With DD-PBE0 on HSE06 geometries, we obtain for a Ga substitutional on Zr complexed with a Cl substitutional on O in monoclinic ZrO2 (charge -1, spin 1/2, on the O site with 3 Zr at a mean 2.09 Å, about C1 symmetry, nucleus: Zr with 7 O at 2.03 to 2.32 Å, 3.97 Å from the atom with the most spin) (remark: hardly checked against measurements for such a metal; this charge is never the stable one; the orbital term is left out, and may be large; the isotropic part lacks core polarization) a b(⁹¹Zr) (axial hf coupling, A∥ = a + 2b) of 0.81 MHz.